Calculated properties

Task: estimate the DFT-r2SCAN result for AgAlTe2 (space group I-42d).
Answer: lattice mismatch strain on Si(001) (best symmetry-preserving match) 14.6 %, in-plane strain for the best simple symmetry-conserving match to the silicon (001) substrate 14.65 % and strain ε at the optimal simple lattice match with Si(001) 14.6 %